{"formula": "Ru(0001) slab with an ordered (2×2) overlayer of O adatoms in threefold hcp positions (¼ monolayer)", "case": "surface Ru atom (bonded to O and 9 Ru, and to S of the adsorbate; 1.1 Å below the adsorbate-free surface's top heavy atom; one of 2 alike) beside reacted SOCl2 (split into OS (on Ru) and 2 × Cl (on Ru)), surface concentration Γ = 0.99 nm⁻²", "xc": "RPBE ΔSCF on r2SCAN+rVV10 geometries", "remark": "other products may be lower", "E_B(Ru 3d5/2) (E_F = 0, calibrated to one experimental line) [eV]": 280.08, "ruthenium 3d5/2 core-electron binding energy shift (ΔCEBE) from the same level in the substrate [eV]": 0.09}
{"formula": "bare RuAl(110) surface", "case": "surface Ru atom (bonded to 6 Al and 4 Ru, and to S of the adsorbate; 0.2 Å above the adsorbate-free surface's top heavy atom; one of 2 alike) beside reacted SF4 (split into FS (on Ru), F (on Al) and 2 × F (on Al and Ru)), surface concentration Γ = 1.00 nm⁻²", "xc": "RPBE ΔSCF on r2SCAN+rVV10 geometries", "remark": "its lab check passed, but had no case like this; its calibration, in a metal, may not carry over; other products may be lower", "E_B(Ru 3d5/2) (E_F = 0, calibrated to one experimental line) [eV]": 279.09}